DFT results

r2SCAN meta-GGA gives KHf2(AsO4)3 (#167) a net spin moment of 0.00 μ_B/atom. r2SCAN meta-GGA gives MgCd3O4 (R-3m) a net spin moment of 0.00 μ_B/atom.